Simulation summary

formula & symmetry & system & method & average Fermi velocity [10⁵ m/s] & largest atomic spin magnetic moment [Bohr magnetons] & lab value \\
\hline
alpha-MnTe & P63/mmc & -3% uniaxial strain along [0001] & LDA & 2.948 & 3.712 & unstrained MnTe (NiAs type, P63/mmc): ordered moment 5 μB (for Mn) \\